Computed values

At the r²SCAN level, BaNi₂As₂ [C2/c, monoclinic] shows an average volume per atom of 19.9 A^3/atom.
According to r²SCAN, Hf₂WGa₂ [P4/mbm, tetragonal] has an interband imaginary permittivity ε″ at 0.5 eV of 27, an interband imaginary permittivity ε″ at 0.75 eV of 31, an interband imaginary permittivity ε″ at 1 eV of 23, an interband imaginary permittivity ε″ at 1.25 eV of 22, an interband imaginary permittivity ε″ at 1.5 eV of 19 and an interband imaginary permittivity ε″ at 2 eV of 11.
At the r²SCAN level, CsNaAc2O4 [Cmcm] shows a computed minimum direct band gap with spin-orbit coupling of 3.39 eV.
At the r²SCAN level, NiCu₃ [I4/mmm, tetragonal] shows an interband imaginary permittivity ε″ at 0.5 eV of 87, an interband imaginary permittivity ε″ at 0.75 eV of 67, an interband imaginary permittivity ε″ at 1 eV of 48, an interband imaginary permittivity ε″ at 1.25 eV of 32, an interband imaginary permittivity ε″ at 1.5 eV of 24 and an interband imaginary permittivity ε″ at 2 eV of 18.
At the r2SCAN+U level, ferrobustamite (Ca₅FeSi₆O₁₈) shows a m(Fe) of 3.51 μ_B.
According to r2SCAN+rVV10, LiAgPuCl₆ [P3̄1c, trigonal] has a minimum lithium–chlorine bond distance d_min of 2.55 Å, a minimum plutonium–chlorine bond distance d_min of 2.61 Å and a minimum silver–chlorine bond distance d_min of 2.72 Å.
At the r2SCAN+rVV10 level, BaInCl₃ [P2₁/m, monoclinic] shows a minimum indium–chlorine bond distance d_min of 3.00 Å and a minimum barium–chlorine bond distance d_min of 3.10 Å.
According to r²SCAN, Ag₄SeF [P2₁/m, monoclinic] has an Ag 4d orbital occupancy per atom of 9.8, an Ag 4d-band center vs. E_F (occupied states) of -3.82 eV, a Se 4p orbital occupancy per atom of 4.8, a Se 4p-band center vs. E_F (occupied states) of -2.77 eV, a F 2p orbital occupancy per atom of 5.7 and a F 2p-band center vs. E_F (occupied states) of -4.29 eV.
At the r²SCAN level, Am₂AuP₂O [C2/m, monoclinic] (remark: One compound that might be among its lowest competing phases, Am17Au36 (structure by analogy, space group P4/nmm, with 106 atoms in its primitive cell), went uncalculated, so the energy above the hull may be too low) shows a ΔE_hull of 0.0 meV atom⁻¹.
According to r²SCAN, Co2Al [Cmcm] has a magnetisation μ_0M of 0.97 T and an electron spin polarisation at ε_F of -51 %.
At the r²SCAN level, BaAu₂InGe [P4/nmm, tetragonal] shows a shear elastic modulus of 26.0 GPa, an elastic modulus of 69.3 GPa, a Poisson coefficient of 0.33, a crystal density of 9.84 g/cm³, a B of 68.7 GPa and a universal anisotropy index A^U of 0.54.
According to r²SCAN, CaCN₂ (calcium cyanamide) [Pnma, orthorhombic] has a calcium electric field gradient (V_zz) of -1.11 ×10²¹ V/m², a quadrupole asymmetry parameter for calcium of 0.98, a Ca quadrupolar coupling constant C_Q (absolute value) of 1.09 MHz, a frequency of the uppermost Ca NQR line of 0.210 MHz, a carbon electric field gradient (V_zz) of -4.23 ×10²¹ V/m² and a quadrupole asymmetry parameter for carbon of 0.01.